Crystal  Symmetry  Case  Functional  Remark  Result
α-cristobalite SiO2(101) with 4.9 single silanols per nm²  -  N atom (in C2H9N2Si; bonded to 2 H and Si; accepting an H bond from O, donating an H bond to O) of the adsorbed product of the step O-SiH(NMe2)2* + NH3 → O-SiH(NH2)(NMe2)* + HNMe2 (earlier: SiH(NMe2)3 binds at O-H and loses NMe2 as HNMe2), coverage 0.61 per nm²  HSE06 ΔSCF on r2SCAN+rVV10 geometries  not checked against measurements; the product may have lower forms  ΔEB(N 1s) relative to N bound to 3 H in NH3(g) -0.69 eV
hexagonal GaN  -  defect pair of a substitutional Sc impurity at the Ga site and a substitutional Mn impurity at the Ga site (ScGa–MnGa), charge +1, spin 3/2, about Cs symmetry, nucleus: Ga with 4 N at 1.92 to 1.97 Å, 3.24 Å from the atom with the most spin, mean of 2 alike  PBEsol on HSE06 geometries  -  ⁶⁹Ga quadrupole coupling constant 15.7 MHz; atomic spin population (Voronoi partitioning) 0.015 electrons
SiH3Cl adsorbed on Si-terminated tetragonal MoSi2(112) precovered with 3.6 (Cp) per nm²  -  surface cell area 1.65 nm²  rev-vdW-DF2  the search may have missed a lower arrangement of the layer  net adsorbate charge (Bader partitioning of the electron density) -0.02 e; adsorption-induced work function change 0.14 eV; largest harmonic frequency of the adsorbed species 2203 cm-1
uncoated θ-TaN(0001) whose outermost layer is Ta  -  ordered monolayer of the phosphonic acid C8H19O3P (R-PO(OH)2 → RPO3H* + ½ H2, R = octyl), surface density 4.48 molecules per nm², 1 in each cell  rev-vdW-DF2  this kind of calculation missed its lab check  coating thickness t (highest atom of the surface before coating to highest atom of the monolayer, H ignored) 11.2 Å
polar Pca2₁ HfO2 with cation-site fractions of 6.25% Y and 6.25% Ta  -  (001) thin film, in-plane biaxial strain +2%, one Hf28Y2Ta2O64 quasirandom supercell, homogeneous ferroelectric switching along the Pbcm path in which O²⁻ penetrates the cation planes  r2SCAN meta-GGA  not checked against measurements  polarization switching barrier 186.7 meV per formula unit; ΔE between final and initial polarization states, E_final − E_initial, with dopants kept on their original sites 0.3 meV per formula unit; c-axis spontaneous polarization, half the polarization change on switching 73.7 μC/cm²
hydroxylated wurtzite ZnO(0001), with 5.6 bridging OH per nm²  -  surface Zn atom (bonded to 3 O, and to O of the adsorbate; 1.3 Å below the adsorbate-free surface's top heavy atom) beside the adsorbed product of the step O-SnMe3* + H2O → O-SnMe2(OH)* + CH4 (earlier: SnMe4 binds at O-H and loses Me as CH4), coverage 0.92 per nm²  r2SCAN ΔSCF on r2SCAN+rVV10 geometries  its lab check passed, but had no case like this; the slab has an unscreened polarization field; the product may have lower forms  final-state contribution to the Zn 2p3/2 core-level shift relative to the substrate peak 0.13 eV
m-HfO2  -  defect pair of a substitutional S impurity at the O site and a substitutional Ba impurity at the Hf site (SO–BaHf), charge -2, on the O site with 3 Hf at 2.04 to 2.14 Å, atom: S with 4 Hf at 2.40 to 3.22 Å, 9 O at 2.63 to 3.07 Å and 1 Ba at 2.87 Å, part of the defect  PBEsol ΔSCF on r2SCAN geometries  such values missed their lab check, which had only other elements  ΔEB(S 2p) relative to S_O (q = 0) -0.58 eV
α-AlF3 (11-20) surface  -  reaction AlBr2* + F* → Al vacancy + AlFBr2(g) at a top Al atom (originally bonded to 5 F), 1.39 nm² surface cell  r2SCAN+rVV10  not checked against measurements; a state may be metastable  ΔE_des of the etch product 3.66 eV
Ta4N3  I4/mmm  Ge on N's site, vacancy-ordered rock-salt structure, the lowest of the inequivalent sites  RPBE on r2SCAN geometries  not checked against measurements  Ge impurity formation energy, referenced to bulk Ge and N2 5.47 eV
substitutional Ga on the As site near the interface of HfO2 on GaAs(110)  -  3.1 Å deep in GaAs, measured from interface 1 (upper (110) face of GaAs against HfO2), 4 Ga neighbours  HSE06 hybrid DFT  one site in one model  integrated spin density in charge state -1 1 μ_B; minimum bond length at the Ga atom (Ga–Ga bond), charge state -1 2.403 Å; q_IAO(Ga), charge state -1 -0.28 e; Hirshfeld spin population of the most spin-polarized atom, Ga, charge state -1 0.24 μ_B
reaction Cu(P(CH3)3)(Cp)* → Cu(Cp)* + P(CH3)3* on Al/Cu-terminated θ-CuAl2(101)  -  -  RPBE//rev-vdW-DF2  -  ETS − E(gas-phase reactant) 0.24 eV
N2O* dissociation to N2* and O* on the PhEt-covered Mo(110) surface (1.7 PhEt/nm²)  -  1.75 nm² cell, PhEt: ethylbenzene  harmonic transition-state theory on r2SCAN+rVV10//rev-vdW-DF2  the same calculation in rev-vdW-DF2 missed its lab check on clean surfaces' barriers; it may split as it lands; the layer rearranges into a higher form than its reference, and a lower one may exist; the search may have missed a lower arrangement of the layer; no saddle was found on the path  lg(k_fwd/s⁻¹) at 200 °C 11.9; lg(k_fwd/s⁻¹) at 300 °C 12.2; lg(k_fwd/s⁻¹) at 400 °C 12.4